LaBiBr6 (space group P-6) by r2SCAN with the gap of HSE06, with independent particles => imaginary refractive index k of the film at 193 nm 0.92, n (film, λ = 193 nm) 1.73
Ni1 O5 Ti2 (space group C2/c) by r2SCAN+U with the gap of HSE06, with independent particles => imaginary refractive index k of the film at 193 nm 1.18, n (film, λ = 193 nm) 2.38
As4 Hg3 O8 (space group P2/c) by r2SCAN+rVV10 with the gap of HSE06, with independent particles => imaginary refractive index k of the film at 193 nm 1.00, n (film, λ = 193 nm) 2.15
TaWB2 (space group I41md) by r2SCAN, with independent particles => imaginary refractive index k of the film at 193 nm 2.38, n (film, λ = 193 nm) 2.14, thickness giving an optical density (OD) of 3 at a wavelength of 193 nm 44 nm